Computed values

Within LAK, Ag6BiSbSe6 (#146) (remark: doubtful: it includes the strain energy of another functional's geometry) is found to have an E_form of -0.2 eV/atom.

Within PBE+D3(BJ), a 2D sheet of Bi2Sb4Se3Te6 (#12) (1L) is found to have an E_form of -0.1 eV/atom.

PbSeO3 (P21/m) was studied in vdW-DF2, where its E_form equals -1.0 eV/atom. Experimentally, it has a formation enthalpy of -127.3 kcal/mol, or -1.104 eV/atom (298 K).

BaNbO3 (#221) was studied in SCAN (remark: doubtful: it includes the strain energy of another functional's geometry), where its E_form equals -3.2 eV/atom.